Simulation summary

We ran r2SCAN on MnVC [P2<sub>1</sub>2<sub>1</sub>2, #18] and found that its magnetic moment per atom is 0.57 μB per atom.

We ran r2SCAN on Al<sub>4</sub>CuMn<sub>4</sub>Ge [P4/m, #83] and found that its magnetic moment per atom is 0.00 μB per atom.